Calculated properties

Q: What does HSE06 on r²SCAN+rVV10 geometries give for a (101)-oriented TiO2/SnO2 superlattice in the rutile structure (alternating layers 1 and 1 cation planes thick, mechanically free) (remark: not checked against measurements)?
A: The ΔE relative to 0.5 TiO2 (rutile) + 0.5 SnO2 (rutile) is 114.2 meV per formula unit.